Relaxed structures from a DFT study of TaCl5 adsorbed on hydroxylated wurtzite ZnO(10-10), with 3.0 terminal OH, 3.0 bridging OH and 3.0 H2O per nm²

They can include metastable forms and reference structures, such as a clean host or a free molecule. Learned potentials proposed many of the starting structures, and made any amorphous part.

A slab (Cl5H32O80TaZn64), relaxed in r2SCAN+rVV10 with the first 88 atoms held:
182
Lattice="12.9027 0 0 0 10.3924 0 0 0 35" pbc="T T F"
H 1.854 4.167 5.003
H 8.318 4.17 5.008
H 1.847 9.373 5
H 8.319 9.37 5.009
H 6.069 4.037 5.57
H 12.515 4.037 5.569
H 6.075 9.238 5.571
H 12.517 9.236 5.568
O 1.286 4.003 5.761
O 5.088 4.026 5.765
O 7.744 4.007 5.762
O 11.533 4.026 5.764
O 1.282 9.206 5.76
O 5.092 9.226 5.764
O 7.747 9.205 5.763
O 11.533 9.224 5.76
H 4.942 3.122 6.176
H 11.389 3.121 6.174
H 4.946 8.321 6.171
H 11.388 8.32 6.169
H 1.544 2.453 6.562
H 7.999 2.456 6.565
H 1.546 7.647 6.561
H 8.002 7.651 6.565
O 4.84 1.925 7.349
O 11.291 1.925 7.347
Zn 1.596 5.087 7.326
Zn 8.048 5.091 7.327
O 4.841 7.121 7.347
O 11.292 7.121 7.347
Zn 1.595 10.286 7.326
Zn 8.048 10.287 7.33
Zn 4.858 0.016 7.388
Zn 11.307 0.016 7.384
O 1.598 1.899 7.387
O 8.049 1.902 7.389
Zn 4.857 5.213 7.388
Zn 11.308 5.212 7.388
O 1.599 7.095 7.386
O 8.051 7.097 7.39
Zn 3.285 2.573 8.286
Zn 6.37 2.577 8.334
Zn 9.738 2.574 8.288
Zn 12.822 2.575 8.333
O 3.223 4.545 8.29
O 9.675 4.546 8.292
Zn 3.287 7.769 8.285
Zn 6.372 7.772 8.333
Zn 9.739 7.77 8.288
Zn 12.823 7.772 8.332
O 3.223 9.742 8.289
O 9.676 9.742 8.292
O 0.008 4.541 8.365
O 6.46 4.542 8.366
O 0.007 9.737 8.365
O 6.46 9.737 8.367
O 3.217 1.942 10.145
O 9.669 1.943 10.146
O 3.217 7.139 10.144
O 9.669 7.139 10.147
O 0 1.941 10.18
O 6.451 1.942 10.181
Zn 0.002 5.164 10.217
Zn 3.221 5.161 10.169
Zn 6.453 5.164 10.218
Zn 9.673 5.161 10.171
O 0 7.138 10.18
O 6.451 7.138 10.181
Zn 0.001 10.359 10.217
Zn 3.221 10.357 10.169
Zn 6.452 10.36 10.218
Zn 9.673 10.357 10.171
Zn 1.617 2.58 11.08
Zn 4.825 2.575 11.082
Zn 8.068 2.58 11.08
Zn 11.278 2.576 11.082
O 1.624 4.546 11.136
O 4.824 4.545 11.131
O 8.075 4.546 11.136
O 11.277 4.545 11.132
Zn 1.617 7.777 11.079
Zn 4.826 7.771 11.081
Zn 8.068 7.777 11.08
Zn 11.279 7.772 11.082
O 1.623 9.742 11.136
O 4.824 9.74 11.131
O 8.075 9.743 11.136
O 11.276 9.74 11.132
O 4.839 7.16 12.949
Zn 4.837 -0.001 12.977
O 1.593 1.968 12.955
O 4.832 1.971 12.956
O 8.053 1.966 12.951
O 11.291 1.952 12.954
Zn 1.601 5.184 12.994
Zn 4.817 5.194 12.976
Zn 8.054 5.195 12.979
Zn 11.289 5.183 12.986
O 1.607 7.153 12.959
O 8.066 7.16 12.951
O 11.311 7.154 12.965
Zn 1.6 10.387 12.992
Zn 8.076 10.39 12.985
Zn 11.303 10.368 12.991
Zn 3.206 2.595 13.877
Zn 6.449 2.566 13.901
Zn 9.674 2.579 13.883
Zn 12.89 2.571 13.929
O 6.432 4.545 13.906
O 3.224 4.573 13.943
O 9.658 4.554 13.893
O 12.898 4.551 13.931
Zn 3.219 7.795 13.881
Zn 6.453 7.806 13.872
Zn 9.688 7.774 13.893
O 0.008 9.734 13.932
O 9.677 9.745 13.901
O 3.224 9.762 13.889
O 6.458 9.779 13.914
Zn 0.013 7.755 13.957
O 3.216 1.955 15.714
O 9.648 1.956 15.726
Zn 6.438 5.229 15.708
Zn 9.714 5.18 15.741
O 9.689 7.145 15.744
O 3.248 7.209 15.743
O 6.466 7.165 15.724
Zn 3.317 10.369 15.744
Zn 9.764 10.385 15.749
O 12.871 1.924 15.79
O 6.441 1.988 15.791
Zn 12.793 5.169 15.8
Zn 3.177 5.281 15.763
O 0.037 7.132 15.84
Zn 12.836 10.339 15.806
Zn 6.404 10.39 15.78
O 1.597 4.418 16.613
Zn 4.802 2.512 16.708
Zn 11.261 2.6 16.733
O 4.816 4.523 16.722
O 8.026 4.507 16.687
O 11.233 4.509 16.71
Zn 8.096 7.717 16.726
Zn 4.851 7.847 16.695
O 1.654 9.72 16.666
O 8.078 9.711 16.683
O 11.273 9.703 16.721
O 4.858 9.757 16.723
Zn 1.595 2.419 16.765
Zn 8.075 2.501 16.781
Zn 11.299 7.8 16.778
Zn 1.617 7.723 16.884
H 1.589 4.796 17.516
H 8.014 5.096 17.498
H 1.688 10.227 17.52
H 8.121 10.264 17.513
H 4.834 4.98 17.587
H 11.054 5.612 17.873
H 4.738 0.545 18.011
H 11.187 0.507 17.95
O 2.346 6.477 18.213
O 1.983 1.409 18.335
O 8.354 1.393 18.32
O 11.023 1.416 18.33
O 10.88 6.52 18.291
O 7.819 6.597 18.276
O 5.314 6.78 18.342
O 4.572 1.459 18.372
H 10.046 1.419 18.536
H 3.57 1.461 18.548
H 6.327 6.742 18.506
H 11.546 6.632 18.99
H 8.482 6.692 18.967
H 7.803 1.55 19.092
H 1.46 1.602 19.12
H 4.861 7.103 19.147
Cl 0.336 8.247 19.198
Cl 0.32 4.684 19.534
Ta 1.969 6.408 19.996
Cl 3.542 8.138 20.495
Cl 3.507 4.766 20.566
Cl 0.892 6.767 22.058

A slab (Cl5H32O80TaZn64), relaxed in r2SCAN+rVV10 with the first 88 atoms held:
182
Lattice="12.9027 0 0 0 10.3924 0 0 0 35" pbc="T T F"
H 1.854 4.167 5.003
H 8.318 4.17 5.008
H 1.847 9.373 5
H 8.319 9.37 5.009
H 6.069 4.037 5.57
H 12.515 4.037 5.569
H 6.075 9.238 5.571
H 12.517 9.236 5.568
O 1.286 4.003 5.761
O 5.088 4.026 5.765
O 7.744 4.007 5.762
O 11.533 4.026 5.764
O 1.282 9.206 5.76
O 5.092 9.226 5.764
O 7.747 9.205 5.763
O 11.533 9.224 5.76
H 4.942 3.122 6.176
H 11.389 3.121 6.174
H 4.946 8.321 6.171
H 11.388 8.32 6.169
H 1.544 2.453 6.562
H 7.999 2.456 6.565
H 1.546 7.647 6.561
H 8.002 7.651 6.565
O 4.84 1.925 7.349
O 11.291 1.925 7.347
Zn 1.596 5.087 7.326
Zn 8.048 5.091 7.327
O 4.841 7.121 7.347
O 11.292 7.121 7.347
Zn 1.595 10.286 7.326
Zn 8.048 10.287 7.33
Zn 4.858 0.016 7.388
Zn 11.307 0.016 7.384
O 1.598 1.899 7.387
O 8.049 1.902 7.389
Zn 4.857 5.213 7.388
Zn 11.308 5.212 7.388
O 1.599 7.095 7.386
O 8.051 7.097 7.39
Zn 3.285 2.573 8.286
Zn 6.37 2.577 8.334
Zn 9.738 2.574 8.288
Zn 12.822 2.575 8.333
O 3.223 4.545 8.29
O 9.675 4.546 8.292
Zn 3.287 7.769 8.285
Zn 6.372 7.772 8.333
Zn 9.739 7.77 8.288
Zn 12.823 7.772 8.332
O 3.223 9.742 8.289
O 9.676 9.742 8.292
O 0.008 4.541 8.365
O 6.46 4.542 8.366
O 0.007 9.737 8.365
O 6.46 9.737 8.367
O 3.217 1.942 10.145
O 9.669 1.943 10.146
O 3.217 7.139 10.144
O 9.669 7.139 10.147
O 0 1.941 10.18
O 6.451 1.942 10.181
Zn 0.002 5.164 10.217
Zn 3.221 5.161 10.169
Zn 6.453 5.164 10.218
Zn 9.673 5.161 10.171
O 0 7.138 10.18
O 6.451 7.138 10.181
Zn 0.001 10.359 10.217
Zn 3.221 10.357 10.169
Zn 6.452 10.36 10.218
Zn 9.673 10.357 10.171
Zn 1.617 2.58 11.08
Zn 4.825 2.575 11.082
Zn 8.068 2.58 11.08
Zn 11.278 2.576 11.082
O 1.624 4.546 11.136
O 4.824 4.545 11.131
O 8.075 4.546 11.136
O 11.277 4.545 11.132
Zn 1.617 7.777 11.079
Zn 4.826 7.771 11.081
Zn 8.068 7.777 11.08
Zn 11.279 7.772 11.082
O 1.623 9.742 11.136
O 4.824 9.74 11.131
O 8.075 9.743 11.136
O 11.276 9.74 11.132
O 1.586 7.157 12.947
O 4.832 7.151 12.944
Zn 1.609 0.001 12.988
O 1.594 1.969 12.954
O 4.836 1.963 12.956
O 8.056 1.966 12.955
O 11.295 1.962 12.959
Zn 1.614 5.189 12.984
Zn 4.837 5.179 12.985
Zn 8.058 5.192 12.98
Zn 11.298 5.188 12.981
O 8.07 7.16 12.958
O 11.291 7.16 12.974
Zn 4.832 10.384 12.983
Zn 8.064 10.389 12.988
Zn 11.293 10.38 12.987
Zn 3.212 2.582 13.89
Zn 6.445 2.579 13.909
Zn 9.674 2.58 13.885
Zn 12.901 2.564 13.936
O 0.002 4.548 13.924
O 3.22 4.555 13.903
O 6.459 4.556 13.918
O 9.675 4.56 13.906
Zn 0.002 7.795 13.928
Zn 3.207 7.787 13.864
Zn 6.443 7.782 13.874
Zn 9.677 7.781 13.912
O 9.673 9.748 13.904
O 0.004 9.768 13.93
O 3.217 9.758 13.904
O 6.452 9.756 13.91
O 3.192 1.965 15.733
O 9.68 1.958 15.732
Zn 0.045 5.236 15.741
Zn 9.654 5.221 15.722
O 6.435 7.142 15.735
O 3.204 7.151 15.697
Zn 3.283 0.004 15.759
Zn 6.367 0.004 15.768
O 6.434 1.97 15.782
O 12.9 1.959 15.815
Zn 3.308 5.194 15.753
Zn 6.368 5.176 15.777
O 0.022 7.175 15.8
O 9.633 7.162 15.799
Zn 9.762 10.377 15.755
Zn 12.851 10.364 15.807
O 11.289 4.478 16.59
Zn 4.8 7.832 16.637
Zn 4.802 2.62 16.719
O 1.638 4.512 16.689
O 4.836 4.531 16.73
O 8.053 4.476 16.674
Zn 8.018 7.771 16.686
O 1.623 9.706 16.714
O 4.831 9.731 16.707
O 8.063 9.743 16.666
O 11.287 9.703 16.713
Zn 8.068 2.45 16.765
Zn 1.616 2.511 16.82
Zn 11.278 2.502 16.775
Zn 1.644 7.704 16.817
Zn 11.29 7.803 16.803
H 11.288 4.945 17.455
H 1.704 5.036 17.532
H 1.671 10.263 17.542
H 8.1 10.295 17.508
H 8.168 4.773 17.601
H 4.733 0.539 17.941
H 4.81 5.728 17.865
H 11.151 0.459 17.989
O 8.343 1.337 18.3
O 1.935 1.394 18.339
O 4.574 1.444 18.327
O 2.161 6.628 18.305
O 4.722 6.642 18.281
O 11.244 6.586 18.274
O 11.003 1.37 18.368
H 3.588 1.444 18.527
H 3.72 6.676 18.504
O 7.504 6.989 18.452
H 10.021 1.396 18.566
H 6.565 6.956 18.719
H 7.85 1.546 19.099
H 1.408 1.59 19.121
H 1.632 6.751 19.106
H 8.079 7.139 19.242
Cl 9.445 4.43 19.424
Cl 12.805 4.266 19.475
Ta 11.242 6.029 20.024
Cl 9.557 7.683 20.541
Cl 0.055 7.521 20.624
Cl 11.081 5.216 22.231

A slab (Cl5H32O80TaZn64), relaxed in r2SCAN+rVV10 with the first 88 atoms held:
182
Lattice="12.9027 0 0 0 10.3924 0 0 0 35" pbc="T T F"
H 1.854 4.167 5.003
H 8.318 4.17 5.008
H 1.847 9.373 5
H 8.319 9.37 5.009
H 6.069 4.037 5.57
H 12.515 4.037 5.569
H 6.075 9.238 5.571
H 12.517 9.236 5.568
O 1.286 4.003 5.761
O 5.088 4.026 5.765
O 7.744 4.007 5.762
O 11.533 4.026 5.764
O 1.282 9.206 5.76
O 5.092 9.226 5.764
O 7.747 9.205 5.763
O 11.533 9.224 5.76
H 4.942 3.122 6.176
H 11.389 3.121 6.174
H 4.946 8.321 6.171
H 11.388 8.32 6.169
H 1.544 2.453 6.562
H 7.999 2.456 6.565
H 1.546 7.647 6.561
H 8.002 7.651 6.565
O 4.84 1.925 7.349
O 11.291 1.925 7.347
Zn 1.596 5.087 7.326
Zn 8.048 5.091 7.327
O 4.841 7.121 7.347
O 11.292 7.121 7.347
Zn 1.595 10.286 7.326
Zn 8.048 10.287 7.33
Zn 4.858 0.016 7.388
Zn 11.307 0.016 7.384
O 1.598 1.899 7.387
O 8.049 1.902 7.389
Zn 4.857 5.213 7.388
Zn 11.308 5.212 7.388
O 1.599 7.095 7.386
O 8.051 7.097 7.39
Zn 3.285 2.573 8.286
Zn 6.37 2.577 8.334
Zn 9.738 2.574 8.288
Zn 12.822 2.575 8.333
O 3.223 4.545 8.29
O 9.675 4.546 8.292
Zn 3.287 7.769 8.285
Zn 6.372 7.772 8.333
Zn 9.739 7.77 8.288
Zn 12.823 7.772 8.332
O 3.223 9.742 8.289
O 9.676 9.742 8.292
O 0.008 4.541 8.365
O 6.46 4.542 8.366
O 0.007 9.737 8.365
O 6.46 9.737 8.367
O 3.217 1.942 10.145
O 9.669 1.943 10.146
O 3.217 7.139 10.144
O 9.669 7.139 10.147
O 0 1.941 10.18
O 6.451 1.942 10.181
Zn 0.002 5.164 10.217
Zn 3.221 5.161 10.169
Zn 6.453 5.164 10.218
Zn 9.673 5.161 10.171
O 0 7.138 10.18
O 6.451 7.138 10.181
Zn 0.001 10.359 10.217
Zn 3.221 10.357 10.169
Zn 6.452 10.36 10.218
Zn 9.673 10.357 10.171
Zn 1.617 2.58 11.08
Zn 4.825 2.575 11.082
Zn 8.068 2.58 11.08
Zn 11.278 2.576 11.082
O 1.624 4.546 11.136
O 4.824 4.545 11.131
O 8.075 4.546 11.136
O 11.277 4.545 11.132
Zn 1.617 7.777 11.079
Zn 4.826 7.771 11.081
Zn 8.068 7.777 11.08
Zn 11.279 7.772 11.082
O 1.623 9.742 11.136
O 4.824 9.74 11.131
O 8.075 9.743 11.136
O 11.276 9.74 11.132
O 1.601 1.973 12.95
O 1.6 7.155 12.938
Zn 1.623 0.007 12.979
O 4.84 1.961 12.955
O 8.048 1.962 12.952
O 11.289 1.96 12.957
Zn 1.608 5.191 12.982
Zn 4.841 5.187 12.985
Zn 8.059 5.192 12.984
Zn 11.288 5.191 12.982
O 4.852 7.158 12.957
O 8.072 7.158 12.964
O 11.273 7.16 12.973
Zn 4.841 10.38 12.983
Zn 8.062 10.381 12.991
Zn 11.278 10.375 12.988
Zn 3.219 2.583 13.882
Zn 6.445 2.582 13.913
Zn 9.665 2.578 13.875
Zn 12.901 2.572 13.913
O 3.218 4.555 13.897
O 6.458 4.561 13.93
O 9.673 4.559 13.924
O 12.898 4.553 13.923
Zn 0.001 7.804 13.886
Zn 3.214 7.786 13.863
Zn 6.464 7.776 13.918
O 9.666 9.731 13.907
O 0.012 9.774 13.894
O 3.223 9.758 13.905
O 6.452 9.753 13.917
Zn 9.666 7.761 13.954
O 9.656 1.938 15.714
O 3.196 1.972 15.729
Zn 3.281 5.188 15.741
Zn 9.663 5.206 15.748
Zn 0.018 5.257 15.738
O 3.203 7.146 15.699
O 0.03 7.191 15.74
Zn 3.291 0.007 15.756
O 0.015 1.962 15.788
O 6.426 1.962 15.783
Zn 6.373 5.207 15.784
O 9.637 7.142 15.85
O 6.487 7.169 15.793
Zn 9.743 10.349 15.762
Zn 6.365 10.382 15.776
Zn 12.877 10.366 15.764
O 11.298 4.433 16.617
Zn 4.806 7.829 16.631
Zn 11.27 2.45 16.71
Zn 4.805 2.627 16.712
O 1.604 4.525 16.718
O 4.823 4.54 16.716
O 8.049 4.465 16.689
O 1.632 9.707 16.701
O 4.823 9.729 16.72
O 8.041 9.741 16.684
O 11.317 9.731 16.661
Zn 8.057 2.442 16.758
Zn 1.62 2.515 16.797
Zn 1.62 7.705 16.789
Zn 11.3 7.83 16.794
Zn 8.072 7.753 16.889
H 11.329 4.924 17.471
H 1.687 5.086 17.54
H 1.667 10.256 17.531
H 8.109 10.286 17.52
H 8.103 4.804 17.603
H 4.705 5.694 17.818
H 4.728 0.545 17.937
H 11.184 0.468 18.007
O 11.698 6.5 18.162
O 1.93 1.415 18.333
O 8.392 1.398 18.322
O 4.571 1.452 18.324
O 2.078 6.624 18.31
O 4.614 6.605 18.258
O 11.028 1.386 18.361
H 3.587 1.455 18.523
H 3.607 6.655 18.479
O 7.238 6.72 18.47
H 10.042 1.406 18.558
H 6.275 6.754 18.673
H 1.387 1.57 19.112
H 7.886 1.586 19.118
H 1.558 6.814 19.101
Cl 9.631 8.327 19.081
H 7.753 6.85 19.281
Cl 9.606 4.808 19.48
Ta 11.3 6.539 19.942
Cl 12.829 8.291 20.331
Cl 12.783 4.9 20.62
Cl 10.191 6.927 21.987

A slab (Cl5H32O80TaZn64), relaxed in r2SCAN+rVV10 with the first 88 atoms held:
182
Lattice="12.9027 0 0 0 10.3924 0 0 0 35" pbc="T T F"
H 1.854 4.167 5.003
H 8.318 4.17 5.008
H 1.847 9.373 5
H 8.319 9.37 5.009
H 6.069 4.037 5.57
H 12.515 4.037 5.569
H 6.075 9.238 5.571
H 12.517 9.236 5.568
O 1.286 4.003 5.761
O 5.088 4.026 5.765
O 7.744 4.007 5.762
O 11.533 4.026 5.764
O 1.282 9.206 5.76
O 5.092 9.226 5.764
O 7.747 9.205 5.763
O 11.533 9.224 5.76
H 4.942 3.122 6.176
H 11.389 3.121 6.174
H 4.946 8.321 6.171
H 11.388 8.32 6.169
H 1.544 2.453 6.562
H 7.999 2.456 6.565
H 1.546 7.647 6.561
H 8.002 7.651 6.565
O 4.84 1.925 7.349
O 11.291 1.925 7.347
Zn 1.596 5.087 7.326
Zn 8.048 5.091 7.327
O 4.841 7.121 7.347
O 11.292 7.121 7.347
Zn 1.595 10.286 7.326
Zn 8.048 10.287 7.33
Zn 4.858 0.016 7.388
Zn 11.307 0.016 7.384
O 1.598 1.899 7.387
O 8.049 1.902 7.389
Zn 4.857 5.213 7.388
Zn 11.308 5.212 7.388
O 1.599 7.095 7.386
O 8.051 7.097 7.39
Zn 3.285 2.573 8.286
Zn 6.37 2.577 8.334
Zn 9.738 2.574 8.288
Zn 12.822 2.575 8.333
O 3.223 4.545 8.29
O 9.675 4.546 8.292
Zn 3.287 7.769 8.285
Zn 6.372 7.772 8.333
Zn 9.739 7.77 8.288
Zn 12.823 7.772 8.332
O 3.223 9.742 8.289
O 9.676 9.742 8.292
O 0.008 4.541 8.365
O 6.46 4.542 8.366
O 0.007 9.737 8.365
O 6.46 9.737 8.367
O 3.217 1.942 10.145
O 9.669 1.943 10.146
O 3.217 7.139 10.144
O 9.669 7.139 10.147
O 0 1.941 10.18
O 6.451 1.942 10.181
Zn 0.002 5.164 10.217
Zn 3.221 5.161 10.169
Zn 6.453 5.164 10.218
Zn 9.673 5.161 10.171
O 0 7.138 10.18
O 6.451 7.138 10.181
Zn 0.001 10.359 10.217
Zn 3.221 10.357 10.169
Zn 6.452 10.36 10.218
Zn 9.673 10.357 10.171
Zn 1.617 2.58 11.08
Zn 4.825 2.575 11.082
Zn 8.068 2.58 11.08
Zn 11.278 2.576 11.082
O 1.624 4.546 11.136
O 4.824 4.545 11.131
O 8.075 4.546 11.136
O 11.277 4.545 11.132
Zn 1.617 7.777 11.079
Zn 4.826 7.771 11.081
Zn 8.068 7.777 11.08
Zn 11.279 7.772 11.082
O 1.623 9.742 11.136
O 4.824 9.74 11.131
O 8.075 9.743 11.136
O 11.276 9.74 11.132
O 1.602 1.96 12.949
O 8.055 7.156 12.943
Zn 8.051 0.009 12.979
O 4.838 1.96 12.955
O 8.053 1.977 12.953
O 11.296 1.966 12.961
Zn 1.613 5.188 12.987
Zn 4.838 5.182 12.985
Zn 8.074 5.191 12.985
Zn 11.295 5.185 12.988
O 1.578 7.154 12.955
O 4.823 7.153 12.95
O 11.302 7.155 12.967
Zn 1.609 10.381 12.99
Zn 4.829 10.38 12.984
Zn 11.304 10.38 12.987
Zn 0.008 2.563 13.922
Zn 3.215 2.579 13.889
Zn 6.443 2.578 13.91
Zn 9.671 2.597 13.875
O 0.001 4.546 13.937
O 3.222 4.553 13.906
O 6.466 4.554 13.914
O 9.68 4.574 13.946
Zn 3.195 7.776 13.884
Zn 6.441 7.784 13.872
Zn 9.673 7.796 13.861
O 0.008 9.743 13.926
O 3.219 9.749 13.906
O 6.451 9.76 13.917
O 9.664 9.761 13.87
Zn 12.9 7.768 13.966
O 3.206 1.95 15.729
O 9.647 1.957 15.715
O 6.437 7.142 15.732
O 3.175 7.152 15.723
O 9.618 7.203 15.72
Zn 9.731 10.371 15.72
Zn 6.365 0.009 15.774
O 0.023 1.93 15.79
O 6.442 1.979 15.789
Zn 0.041 5.211 15.764
Zn 3.31 5.199 15.755
Zn 6.389 5.177 15.762
Zn 9.694 5.274 15.769
Zn 12.866 10.327 15.805
Zn 3.284 10.377 15.762
O 12.895 7.149 15.855
O 11.293 4.413 16.617
Zn 4.793 7.827 16.629
Zn 11.281 2.424 16.7
Zn 4.802 2.619 16.717
O 1.643 4.486 16.695
O 4.854 4.529 16.714
O 8.084 4.513 16.743
Zn 8.036 7.764 16.673
O 1.637 9.681 16.717
O 4.835 9.726 16.714
O 8.055 9.747 16.683
O 11.261 9.735 16.663
Zn 1.627 2.487 16.805
Zn 8.064 2.473 16.77
Zn 11.271 7.834 16.837
Zn 1.607 7.677 16.916
H 11.313 4.798 17.517
H 1.755 5.021 17.53
H 1.669 10.236 17.544
H 8.115 10.285 17.523
H 8.084 4.895 17.637
H 4.871 5.713 17.835
H 4.733 0.538 17.939
H 11.171 0.462 18.009
O 10.618 6.546 18.147
O 1.939 1.39 18.339
O 4.576 1.443 18.328
O 8.385 1.41 18.329
O 2.27 6.521 18.312
O 4.791 6.623 18.269
O 11.022 1.383 18.363
O 7.512 6.947 18.44
H 3.591 1.442 18.53
H 3.781 6.631 18.5
H 10.037 1.408 18.56
H 6.555 6.933 18.661
H 1.394 1.552 19.115
H 7.868 1.588 19.12
H 1.744 6.611 19.116
H 8.024 7.275 19.217
Cl 12.694 8.227 19.228
Cl 12.631 4.707 19.474
Ta 11.018 6.457 19.925
Cl 9.412 4.828 20.417
Cl 9.444 8.218 20.411
Cl 11.968 6.728 22.062

A slab (Cl5H32O80TaZn64), relaxed in r2SCAN+rVV10 with the first 88 atoms held:
182
Lattice="12.9027 0 0 0 10.3924 0 0 0 35" pbc="T T F"
H 1.854 4.167 5.003
H 8.318 4.17 5.008
H 1.847 9.373 5
H 8.319 9.37 5.009
H 6.069 4.037 5.57
H 12.515 4.037 5.569
H 6.075 9.238 5.571
H 12.517 9.236 5.568
O 1.286 4.003 5.761
O 5.088 4.026 5.765
O 7.744 4.007 5.762
O 11.533 4.026 5.764
O 1.282 9.206 5.76
O 5.092 9.226 5.764
O 7.747 9.205 5.763
O 11.533 9.224 5.76
H 4.942 3.122 6.176
H 11.389 3.121 6.174
H 4.946 8.321 6.171
H 11.388 8.32 6.169
H 1.544 2.453 6.562
H 7.999 2.456 6.565
H 1.546 7.647 6.561
H 8.002 7.651 6.565
O 4.84 1.925 7.349
O 11.291 1.925 7.347
Zn 1.596 5.087 7.326
Zn 8.048 5.091 7.327
O 4.841 7.121 7.347
O 11.292 7.121 7.347
Zn 1.595 10.286 7.326
Zn 8.048 10.287 7.33
Zn 4.858 0.016 7.388
Zn 11.307 0.016 7.384
O 1.598 1.899 7.387
O 8.049 1.902 7.389
Zn 4.857 5.213 7.388
Zn 11.308 5.212 7.388
O 1.599 7.095 7.386
O 8.051 7.097 7.39
Zn 3.285 2.573 8.286
Zn 6.37 2.577 8.334
Zn 9.738 2.574 8.288
Zn 12.822 2.575 8.333
O 3.223 4.545 8.29
O 9.675 4.546 8.292
Zn 3.287 7.769 8.285
Zn 6.372 7.772 8.333
Zn 9.739 7.77 8.288
Zn 12.823 7.772 8.332
O 3.223 9.742 8.289
O 9.676 9.742 8.292
O 0.008 4.541 8.365
O 6.46 4.542 8.366
O 0.007 9.737 8.365
O 6.46 9.737 8.367
O 3.217 1.942 10.145
O 9.669 1.943 10.146
O 3.217 7.139 10.144
O 9.669 7.139 10.147
O 0 1.941 10.18
O 6.451 1.942 10.181
Zn 0.002 5.164 10.217
Zn 3.221 5.161 10.169
Zn 6.453 5.164 10.218
Zn 9.673 5.161 10.171
O 0 7.138 10.18
O 6.451 7.138 10.181
Zn 0.001 10.359 10.217
Zn 3.221 10.357 10.169
Zn 6.452 10.36 10.218
Zn 9.673 10.357 10.171
Zn 1.617 2.58 11.08
Zn 4.825 2.575 11.082
Zn 8.068 2.58 11.08
Zn 11.278 2.576 11.082
O 1.624 4.546 11.136
O 4.824 4.545 11.131
O 8.075 4.546 11.136
O 11.277 4.545 11.132
Zn 1.617 7.777 11.079
Zn 4.826 7.771 11.081
Zn 8.068 7.777 11.08
Zn 11.279 7.772 11.082
O 1.623 9.742 11.136
O 4.824 9.74 11.131
O 8.075 9.743 11.136
O 11.276 9.74 11.132
O 1.601 1.957 12.949
Zn 8.039 0.007 12.973
O 4.84 1.956 12.955
O 8.067 1.973 12.971
O 11.297 1.965 12.968
Zn 1.62 5.198 12.985
Zn 4.83 5.188 12.983
Zn 8.048 5.195 12.982
Zn 11.301 5.183 12.985
O 1.599 7.166 12.952
O 4.834 7.161 12.954
O 8.046 7.165 12.954
O 11.3 7.158 12.958
Zn 1.614 10.382 12.991
Zn 4.837 10.376 12.988
Zn 11.308 10.387 12.978
Zn 0.013 2.591 13.92
Zn 3.214 2.584 13.889
Zn 6.44 2.578 13.909
Zn 9.689 2.585 13.905
O 9.665 4.548 13.875
O 0.014 4.565 13.914
O 3.221 4.557 13.909
O 6.447 4.552 13.912
Zn 0.004 7.77 13.929
Zn 3.213 7.778 13.898
Zn 6.438 7.79 13.906
Zn 9.674 7.785 13.862
O 3.224 9.752 13.909
O 6.458 9.769 13.944
O 9.666 9.762 13.87
O 12.901 9.751 13.936
Zn 9.636 0.02 15.677
O 3.21 1.964 15.729
Zn 9.747 5.215 15.702
O 3.194 7.145 15.734
O 9.677 7.179 15.712
Zn 0.026 0.018 15.777
Zn 3.319 0.005 15.761
O 0.009 1.962 15.787
O 6.466 1.963 15.795
O 9.694 1.962 15.807
Zn 3.283 5.182 15.768
Zn 6.344 5.194 15.763
Zn 12.875 5.187 15.782
O 0.014 7.17 15.807
O 6.419 7.158 15.768
Zn 6.364 10.388 15.816
O 11.277 4.556 16.629
O 11.245 9.681 16.567
Zn 4.809 2.619 16.727
Zn 8.067 2.612 16.683
O 1.617 4.495 16.714
O 4.83 4.524 16.724
O 8.062 4.577 16.656
Zn 8.054 7.632 16.723
Zn 4.795 7.814 16.718
O 1.647 9.707 16.678
O 4.837 9.719 16.739
O 8.067 9.658 16.683
Zn 1.621 2.494 16.829
Zn 11.312 2.644 16.761
Zn 1.627 7.713 16.829
Zn 11.295 7.688 16.765
H 1.667 5.061 17.538
H 8.102 5.131 17.494
H 11.051 9.988 17.487
H 1.708 10.259 17.514
H 8.24 9.934 17.599
H 11.11 5.619 17.906
H 4.743 5.727 17.934
H 4.782 0.559 17.983
O 2.029 1.357 18.311
O 4.612 1.468 18.346
O 10.97 6.518 18.329
O 1.95 6.567 18.329
O 4.588 6.632 18.327
O 8.323 6.581 18.306
H 3.615 1.449 18.529
O 8.135 1.769 18.47
H 3.602 6.629 18.527
H 9.993 6.556 18.538
H 8.908 1.133 18.631
O 9.918 10.347 18.767
Cl 11.786 2.233 18.944
H 1.44 1.435 19.071
H 1.416 6.766 19.106
H 7.782 6.773 19.078
Cl 12.685 9.144 19.203
H 7.968 2.188 19.323
Ta 10.897 0.017 20.296
Cl 9.38 1.465 21.357
Cl 10.166 8.546 21.389
Cl 12.625 0.805 21.721
